First-principles data

compound & case & method & remark & s-projected atomic spin population (PAW sphere) [electrons] & p contribution to the atom's net spin in its projector augmented-wave (PAW) sphere [electrons] & d component of the site-projected spin magnetisation (PAW sphere) [electrons] \\
\hline
amorphous InGaZnO$_{4}$ cooled from the melt at 270 K/ps & Ga atom (neighbours O at 1.81, 1.85 and 1.92 Å; nearest metal Ga at 3.10 Å; 1.89 Å from the defect) with the most spin in its sphere at an O vacancy (charge +1; the missing O was bonded to 1 In, 1 Ga and 2 Zn; nearest metals Ga at 1.9 Å, In at 2.2 Å, Zn at 2.4 Å, Zn at 2.6 Å and Ga at 3.4 Å) & HSE06 on r2SCAN geometries & a learned potential made the glass; this form is never the stable one in HSE06 & 0.108 & 0.105 & 0.007 \\